Computed values

monoclinic LiAgF$_{4}$ (lithium silver fluoride) (P2$_{1}$/c, #14) by PBEsol => shortest F–X distance (X in the first shell) 1.909 Å, maximum first-shell bond length around fluorine 2.084 Å
trigonal Li$_{2}$ZrF$_{6}$, biaxially strained by +1% in the (0001) plane, cell otherwise fixed by PBEsol (remark: doubtful) => shortest F–X distance (X in the first shell) 2.021 Å, maximum first-shell bond length around fluorine 2.037 Å
monoclinic SbFeO$_{2}$F$_{2}$ (C2/c, #15) by r2SCAN => shortest F–X distance (X in the first shell) 1.976 Å, maximum first-shell bond length around fluorine 1.987 Å
monoclinic CrF$_{2}$ (chromium fluoride) (P2$_{1}$/c, #14) by r2SCAN => shortest F–X distance (X in the first shell) 1.982 Å, maximum first-shell bond length around fluorine 1.996 Å